DFT results

GGA-PBEsol run on SiO2(101) (α-cristobalite, 4.9 single silanols/nm²), band of the symmetric N-C stretch of CH3 bonded to N (3 modes per cell) at the reacting site after the step Mg-O-H* + Hf(NMe2)4 → Mg-O-Hf(NMe2)3* + HNMe2 (earlier: MgCp2 binds at O-H and loses Cp as CpH, then H2O replaces the grafted group's Cp with OH, releasing CpH), supercell cross-section 1.6 nm² (remark: such values missed their lab check in r2SCAN+rVV10; the product may have lower forms) finished: intensity-weighted mean harmonic frequency = 954 1/cm